[r2SCAN meta-GGA] paraelectric CsH2PO4, neutral cesium-site vacancy, periodic cell with 32 atoms (remark: doubtful: the cell's symmetry or starting geometry may have kept it from a lower structure): average nearest-neighbor outward relaxation at the defect site = -0.026 Å, maximum host-atom displacement = 0.247 Å
[DFT-LDA] tetragonal cadmium mercury sulfide CdHg4S5 (space group I-4m2), neutral interstitial cadmium, vs. pure elements, 30 atoms/cell (remark: doubtful: it includes the strain energy of another functional's geometry): energy of formation = 1.98 eV
[rVV10] monoclinic Co-Pd compound Co4Pd3 (space group C2/m): maximum local spin moment = 1.790 μB
[PBE+D3(BJ)] rhombohedral InGaSeTe (space group R3m), two-dimensional (2D) nanosheet, 1-layer slab: energy of cleavage = 0.33 J m⁻²